Computed values

Cu(100) with a c(2×2) Cl overlayer at half-monolayer coverage in fourfold hollows, reaction HfCl4 → HfCl4 (which only trades Cl with the surface, and is left with no bond to it), 1.01 nm² supercell, gas pressure 10 Pa by transition-state theory on optB88-vdW//r²SCAN+rVV10 (remark: r2SCAN+rVV10 missed its lab check on sticking probabilities; a product has no bond to the surface, and might desorb) => log10 of the reverse rate constant in s⁻¹ at 250 °C 0.6
amorphous Al2O3 with 7.2 × 10¹⁴ F atoms/cm², reaction Hf(OtBu)4 → Hf(OtBu)3* + OtBu* (Hf(OtBu)4 = tetrakis(tert-butoxo)hafnium), 2.22 nm² supercell, gas pressure 10 Pa by transition-state theory on optB88-vdW//r²SCAN+rVV10 (remark: r2SCAN+rVV10 missed its lab check on sticking probabilities; a higher saddle may lie on the way; an unconfirmed saddle; one patch of a glass that a learned potential made; the slab has a lower form; with estimated vibrations) => log10 of the reverse rate constant in s⁻¹ at 250 °C -1.3, log10 of the reaction probability per surface collision at 250 °C 0.0
pristine Mo(110), reaction CH3O3S* → CH3O2S* + O* at a full inhibitor layer of methanesulfonic acid (bound by MeSO3H → CH3SO3* + ½ H2; 5.9 per nm²), 1.54 nm² periodic slab model by transition-state theory on rev-vdW-DF2//r²SCAN+rVV10 (remark: r2SCAN+rVV10 missed its lab check on layers' densities and losses; the products may lie far above their lowest places; with estimated vibrations) => log10 of the reverse rate constant in s⁻¹ at 250 °C 4.7
pristine Co(0001), reaction HfCp2Me2 → C12H15Hf* + H* (by C-H scission; HfCp2Me2 = bis(cyclopentadienyl)dimethylhafnium), 0.84 nm² supercell, gas pressure 10 Pa by transition-state theory on r²SCAN+rVV10 (remark: this method missed its lab check on sticking probabilities; crowded by its periodic images; other bonds change too) => log10 of the reverse rate constant in s⁻¹ at 250 °C 5.9
pristine W(110), reaction C5H14NSi* → CH2* + C4H12NSi* at a full inhibitor layer of (dimethylamino)trimethylsilane (bound by SiMe3(NMe2) → SiC5H14N* + ½ H2; 2.0 per nm²), 1.48 nm² periodic slab model by transition-state theory on optB88-vdW//r²SCAN+rVV10 (remark: r2SCAN+rVV10 missed its lab check on layers' densities and losses; the products may lie far above their lowest places; with estimated vibrations) => log10 of the reverse rate constant in s⁻¹ at 250 °C 9.7
amorphous HfO2 with 6.7 OH/nm², reaction Hf(NMe2)4 → HfC8H24N4(H)* (in which the surface's O-H bond parts, with what it took from the surface in brackets; Hf(NMe2)4 = tetrakis(dimethylamido)hafnium) at a full inhibitor layer of benzotriazole (bound by benzotriazole + OH* → C6H4N3* + H2O; 4.2 per nm²), 1.19 nm² supercell, gas pressure 10 Pa by transition-state theory on HSE06-D3(BJ)//r²SCAN+rVV10 (remark: not checked against measurements; a product has no bond to the surface, and might desorb; includes a rearrangement of the surface; one patch of a glass that a learned potential made; other bonds change too; the inhibitors move aside, over an unknown barrier; with estimated vibrations) => log10 of the reverse rate constant in s⁻¹ at 250 °C -9.8
bare TaN(100), cubic phase, distorted, reaction Mo(PhEt)2 → C16H19Mo* + H* (by C-H scission, on the surface's metal atoms; Mo(PhEt)2 = bis(ethylbenzene)molybdenum), 1.54 nm² supercell, gas pressure 10 Pa by transition-state theory on r²SCAN+rVV10 (remark: this method missed its lab check on sticking probabilities; a higher saddle may lie on the way; a structure isn't fully relaxed; the ideal slab's distortion is peculiar to this cell) => log10 of the reverse rate constant in s⁻¹ at 250 °C -2.5, log10 of the reaction probability per surface collision at 250 °C 0.0
amorphous Si3N4 with 4.3 NH2 and 4.3 NH per nm², carrying the product of Ru(PhEt)(Et-chd) → Ru(PhEt)* + Et-chd, reaction Ru(PhEt)* + H2 → Ru(PhEt)(H2) (which leaves the surface, with the co-reactant's H-H bond parted), 1.16 nm² supercell, gas pressure 10 Pa by transition-state theory on ωB97M-V//r²SCAN+rVV10 (remark: not checked against measurements; a higher saddle may lie on the way; a lower path may exist; a spin crossing wasn't calculated; an upper limit; its edge-sharing tetrahedra may be unusually reactive; its electronic state is in doubt; one patch of a glass that a learned potential made; the precursor's own reaction is doubtful; the reference surface relaxed to a lower form; the slab has a lower form; the surface rearranged as it relaxed) => log10 of the reverse rate constant in s⁻¹ at 250 °C 6.8, log10 of the reaction probability per surface collision at 250 °C -6.8
bare Ru(0001), reaction Hf(MeCp)2Me2 → C14H19Hf* + H* (by C-H scission; Hf(MeCp)2Me2 = dimethylbis(methylcyclopentadienyl)hafnium), 1.57 nm² cell, gas at 10 Pa by transition-state theory on rev-vdW-DF2//r²SCAN+rVV10 (remark: this method missed its lab check on sticking probabilities; a higher saddle may lie on the way; a lower path may exist; with estimated vibrations) => log10 of the reverse rate constant in s⁻¹ at 250 °C 8.1, log10 of the reaction probability per surface collision at 250 °C 0.0
hydroxylated rutile SnO2(110), with 4.7 terminal OH and 4.7 bridging OH per nm², reaction O-H* + Ru(EtCp)2 → O-Ru(EtCp)* + EtCpH (Ru(EtCp)2 = bis(ethylcyclopentadienyl)ruthenium) at a full inhibitor layer of (dimethylamino)trimethylsilane (bound by SiMe3(NMe2) + H* → SiC3H9* + C2H7N; 2.3 per nm²), less one molecule per cell,, 1.29 nm² supercell, gas pressure 10 Pa by transition-state theory on optB88-vdW//r²SCAN+rVV10 (remark: not checked against measurements; from a constrained structure, not a true saddle; sensitive to the slab's thickness; with estimated vibrations) => log10 of the reverse rate constant in s⁻¹ at 250 °C 2.4, lg(r_f / s⁻¹) per site, reverse reaction excluded, T = 250 °C -9.7
Cu2O(100) with 5.6 bridging OH per nm² (a model of copper's native oxide), carrying the product of O-H* + Ru(dmpd)2 → O-Ru(dmpd)* + Hdmpd, reaction Ru(dmpd)* + H2 → RuH* + Hdmpd, 1.43 nm² cell, gas at 10 Pa by transition-state theory on r²SCAN+rVV10 (remark: not checked against measurements; a spin crossing wasn't calculated; the precursor's own reaction is doubtful; the reference surface relaxed to a lower form) => log10 of the reverse rate constant in s⁻¹ at 250 °C 11.3
clean (100)-oriented TiN surface, reaction Mo(CO)6 → Mo(CO)5* + CO* at a full inhibitor layer of pyridine (bound by pyridine → C5H4N* + ½ H2; 4.5 per nm²), less one molecule per cell,, 1.78 nm² supercell, gas pressure 10 Pa by transition-state theory on r²SCAN+rVV10 (remark: not checked against measurements; with estimated vibrations) => log10 of the reverse rate constant in s⁻¹ at 250 °C 5.8
bare WC(0001), W-terminated, reaction Ru(tmm)(CO)3 → C7H5O3Ru* + H* (by C-H scission; Ru(tmm)(CO)3 = tricarbonyl(trimethylenemethane)ruthenium), 0.88 nm² supercell, gas pressure 10 Pa by transition-state theory on r²SCAN+rVV10 (remark: this method missed its lab check on sticking probabilities; with estimated vibrations) => log10 of the reverse rate constant in s⁻¹ at 250 °C 2.5, log10 of the reaction probability per surface collision at 250 °C 0.0
amorphous InGaZnO4 with 6.9 OH/nm², reaction MoOCl4 → MoOCl3* + Cl*, 1.16 nm² supercell, gas pressure 10 Pa by transition-state theory on optB88-vdW//r²SCAN+rVV10 (remark: r2SCAN+rVV10 missed its lab check on sticking probabilities; a higher saddle may lie on the way; one patch of a glass that a learned potential made; other bonds change too; the slab has a lower form) => log10 of the reverse rate constant in s⁻¹ at 250 °C 10.6
amorphous WO3 with 4.1 OH per nm² (a model of tungsten's native oxide), reaction O-H* + MoO2Cl2 → O-MoO2Cl* + HCl at a full inhibitor layer of trimethoxy(propyl)silane (bound by Si(nPr)(OMe)3 + H* → SiC5H13O2* + CH4O; 2.0 per nm²), 1.46 nm² cell, gas at 10 Pa by transition-state theory on HSE06-D3(BJ)//r²SCAN+rVV10 (remark: not checked against measurements; a product has no bond to the surface, and might desorb; a surface atom is drawn up, over an unknown barrier; from a constrained structure, not a true saddle; one patch of a glass that a learned potential made; with estimated vibrations) => log10 of the reverse rate constant in s⁻¹ at 400 °C 10.4
GaN(0001) with 75% of the surface Ga atoms bearing OH and 25% bearing H2O, reaction O-H* + Hf(NMe2)4 → O-Hf(NMe2)3* + HNMe2 (with further changes of bonds; Hf(NMe2)4 = tetrakis(dimethylamido)hafnium), 1.05 nm² supercell, gas pressure 10 Pa by transition-state theory on optB88-vdW//r²SCAN+rVV10 (remark: r2SCAN+rVV10 missed its lab check on sticking probabilities; a lower path may exist; a lower, reacted state exists; other bonds change too; the polar slab has an unscreened field; the slab has a lower form) => log10 of the reverse rate constant in s⁻¹ at 250 °C 0.1
hydroxyl-covered wurtzite ZnO(0001) (bridging OH coverage 5.6 nm⁻²), reaction Hf(NMe2)4 → Hf(NMe2)3* + NMe2* (Hf(NMe2)4 = tetrakis(dimethylamido)hafnium) at a full inhibitor layer of (dimethylamino)trimethylsilane (bound by SiMe3(NMe2) + H* → SiC3H9* + C2H7N; 2.8 per nm²), 1.44 nm² supercell, gas pressure 10 Pa by transition-state theory on rev-vdW-DF2//r²SCAN+rVV10 (remark: not checked against measurements; an unconfirmed saddle; in the adsorbed product the ligand only bridges to the surface; the polar slab has an unscreened field; with estimated vibrations) => log10 of the reverse rate constant in s⁻¹ at 250 °C 4.2
wurtzite CoO(0001) with 5.7 bridging OH per nm² (a model of native cobalt oxide), reaction C4H9S* + H2O → BuSH + OH* at a full inhibitor layer of butanethiol (bound by BuSH + OH* → C4H9S* + H2O; 5.7 per nm²), 1.40 nm² supercell, gas pressure 10 Pa by transition-state theory on rev-vdW-DF2//r²SCAN+rVV10 (remark: r2SCAN+rVV10 missed its lab check on layers' densities and losses; may be too slow, as its settled product isn't used; this method nearly closes the oxide's gap) => log10 of the reverse rate constant in s⁻¹ at 250 °C 11.5, E_a for desorption of the gaseous product (Arrhenius, 250 °C) 0.99 eV, log10 k_des (k_des in s⁻¹) for the gaseous product at 250 °C 9.2, log10 of the reaction probability per surface collision at 250 °C -9.8
amorphous MoO3 with 4.1 OH per nm² (a model of molybdenum's native oxide), reaction Ru(EtCp)(dmpd) → RuC14H20* (in which its Ru-C bond parts; Ru(EtCp)(dmpd) = (2,4-dimethylpentadienyl)(ethylcyclopentadienyl)ruthenium), 1.46 nm² cell, gas at 10 Pa by transition-state theory on HSE06-D3(BJ)//r²SCAN+rVV10 (remark: r2SCAN+rVV10 missed its lab check on sticking probabilities; a spin crossing wasn't calculated; an approximate top, which may be no true saddle; its electronic state is in doubt; one patch of a glass that a learned potential made; the path was followed in a higher electronic state; with estimated vibrations) => log10 of the reverse rate constant in s⁻¹ at 250 °C 3.0